Computed values

| Crystal | Symmetry | Method | Mean bond length between the Al site and its 6 nearest neighbours [Å] |
|---|---|---|---|
| strontium aluminum tantalate | C2/m | DFT (PBEsol) | 1.910 |
| Ca2AlSbO6 | C2/m | HSE06 hybrid DFT | 1.913 |
| Li5AlO4 | P2/m | HSE06 hybrid DFT | 1.987 |
| BiAlS3 | P21/m | r2SCAN meta-GGA | 2.437 |
| strontium monoaluminate | P21/m | DFT (PBEsol) | 1.927 |
| Sc3AlN4 | C2/m | r2SCAN meta-GGA | 2.141 |
| Sc2AlN3 | C2/c | HSE06 hybrid DFT | 2.135 |
| GaAl3SeTe5 | Pm | r2SCAN+rVV10 | 2.966 |
| CsRbAlInO4 | P2/m | r2SCAN meta-GGA | 2.052 |